Relaxed structures from a DFT study of the reaction SiHCl3* → SiHCl2* + Cl* on Si-terminated NbSi2(10-12) precovered with 6.5 Br per nm²

They can include metastable forms and reference structures, such as a clean host or a free molecule. Learned potentials proposed many of the starting structures, and made any amorphous part.

A slab (Br10Nb27Si60), relaxed in rev-vdW-DF2 with the first 45 atoms held:
97
Lattice="14.3393 0 0 -4.658 10.7008 0 0 0 27.5" pbc="T T F"
Si 10.837 1.617 6
Si 6.56 2.243 6.037
Si -0.275 5.184 6
Si 9.787 5.81 6.037
Si 2.952 8.751 6
Si -1.325 9.377 6.037
Si 13.782 0.504 6.487
Si 2.67 4.071 6.487
Si 5.897 7.638 6.487
Nb 8.364 0.541 6.881
Si 4.105 1.081 6.863
Nb 11.592 4.108 6.881
Si 7.332 4.648 6.863
Nb 0.479 7.674 6.881
Si 10.559 8.215 6.863
Nb 0.284 2.986 7.313
Nb 3.511 6.553 7.313
Nb 6.738 10.12 7.313
Nb 1.702 0.082 7.744
Nb 4.929 3.648 7.744
Nb 8.156 7.215 7.744
Si 9.119 3.031 7.763
Si -1.993 6.598 7.763
Si 1.234 10.165 7.763
Si 12.238 1.901 8.138
Si 1.126 5.468 8.138
Si 4.353 9.035 8.138
Si 6.803 2.023 8.588
Si 2.526 2.649 8.626
Si 10.03 5.59 8.588
Si 5.753 6.216 8.626
Si -1.082 9.157 8.588
Si 8.981 9.783 8.626
Si 9.748 0.911 9.076
Si -1.364 4.478 9.076
Si 1.863 8.045 9.076
Nb 4.331 0.947 9.47
Si 0.071 1.487 9.451
Nb 7.558 4.514 9.47
Si 3.298 5.054 9.451
Nb 10.785 8.081 9.47
Si 6.525 8.621 9.451
Nb 10.589 3.393 9.901
Nb -0.523 6.96 9.901
Nb 2.704 10.526 9.901
Nb 12.01 0.514 10.314
Si 5.09 3.415 10.322
Si 8.332 7.011 10.313
Nb 4.126 7.632 10.301
Si -2.785 10.593 10.343
Nb 0.894 4.078 10.351
Si 8.212 2.283 10.693
Si 11.4 5.872 10.693
Si 0.352 9.422 10.724
Si 1.755 6.682 11.129
Si 4.965 10.206 11.136
Si 12.854 3.099 11.202
Si 5.96 5.986 11.215
Si 9.18 9.584 11.232
Si 2.685 2.421 11.285
Si 8.964 4.939 11.715
Si -2.113 8.477 11.737
Si 5.76 1.304 11.783
Nb 0.266 1.378 12.002
Nb 3.581 4.997 11.972
Si -0.824 5.437 12.049
Nb 6.748 8.52 11.982
Si 10.392 1.824 12.108
Si 2.582 9.018 12.135
Nb 3.429 0.186 12.435
Nb 6.634 3.782 12.373
Nb 9.823 7.393 12.41
Nb 8.044 0.838 12.849
Si 4.443 7.483 12.89
Nb 0.181 7.899 12.855
Si 12.229 0.112 12.968
Nb 11.161 4.451 12.957
Si 1.278 4.93 12.987
Si 4.287 2.79 13.083
Si 7.487 6.344 13.11
Si -3.614 9.917 13.132
Si 12.551 2.338 13.521
Si 8.951 3.146 13.53
Si -2.228 6.764 13.505
Si 5.151 9.781 13.737
Si 1.154 10.193 13.707
Si 2.411 6.83 13.979
Br 0.51 2.815 14.442
Br 3.628 1.499 14.938
Br 6.745 5.06 14.922
Br 9.786 8.678 14.935
Br -1.023 7.546 15.317
Br 8.497 1.866 15.458
Br 11.138 4.583 15.607
Br 5.634 9.316 15.926
Br 1.53 9.946 15.979
Br 2.807 6.226 16.131
